First-principles data

Calculations on the (1 1 0) face of Ru2CoCuAl2 in #123 (4.1 Å film) with PBEsol yield an E_vac − E_F of 4.7 eV.
With r2SCAN, we obtain for a neutral P interstitial in TaNb5AsP5 in #1 (48-atom cell, from the pure elements) (remark: doubtful) a formation energy E_f of 3.2 eV.
Calculations on a Hg substitutional on Zn (site 2 of 3) in CsCdZn3As3 in #25 (1 in 12) with r2SCAN yield a substitutional energy of 0.8 eV.
With SevenNet-l3i5 (machine-learned potential), we obtain for Ta2Ir2Au in #127 an incompressibility of 229 GPa.
With EV93, we obtain for MnIn2SnO6 in #146 a DOS within ~0.4 eV of E_F of 0.200 states/eV per atom, a spin polarisation of the electronic states near the Fermi level of 96.46 % and a largest single-site spin moment (m_max) of 4.466 μ_B.
Calculations on the (001) surface of In2Se in Cmcm (6.0 Å film) with LDA (remark: doubtful) yield an E_vac − E_F of 3.7 eV.
With PBEsol, we obtain for Ba3Se2Po in P-3m1 (remark: without LO-TO splitting) an ω_max(Γ) of 145 cm-1.
Calculations on a neutral B interstitial in Pt2Cu3Al4 in #10 (36-atom cell) with r2SCAN yield a DOS within ~0.4 eV of E_F of 0.333 states/eV per atom.